GaTi4O8 (Cm)
functional: r²SCAN+U
density: 4.19 g/cm³
states at Fermi level: 0.136 per eV per atom

Mn2MoO6 (Cm)
functional: r²SCAN+U
density: 4.12 g/cm³
energy above competing phases: 167 meV/atom

CoWO3(BO3) (C2/m)
functional: r²SCAN+U
density: 4.88 g/cm³
energy above competing phases: 169 meV/atom

LiTiPtAl (F-43m)
functional: r²SCAN
density: 8.07 g/cm³
energy above competing phases: -141 meV/atom
cohesive energy: 4.80 eV/atom